Computed values

| crystal | space group | system | functional | result |
|---|---|---|---|---|
| monoclinic CsAlS2 | C2/c | (130) slab | r²SCAN | specific surface energy 0.20 J/m² |
| triclinic Sr4La2Bi2Mg3NiTa4O24 | P-1 | - | r²SCAN | computed energy gap 3.18 eV |